At the HSE06 level, Hf2ON2 (#164) shows a calculated E_gap of 2.83 eV.
According to r2SCAN, Rb3Na2Lu5O10 (#2) has a calculated E_gap of 3.72 eV.
At the DD-r2SCANH with spin-orbit coupling level, Ba2InNbO6 (Fm-3m) shows a calculated E_gap of 5.94 eV.
According to GW (G0W0@r2SCAN), LaScOSe2 (#11) (start: r²SCAN) has a calculated E_gap of 3.03 eV.
According to r2SCAN, Cd2AuGaO4 (#164) has a calculated E_gap of 0.00 eV.
According to r2SCAN, full-Heusler Fe2NbAl (#225) has a calculated E_gap of 0.60 eV.
At the HSE06 level, Cs2HgCl4 (#139) shows a calculated E_gap of 2.53 eV.
At the HSE06 level, Li4BiSe2I3 (#156) shows a calculated E_gap of 1.72 eV.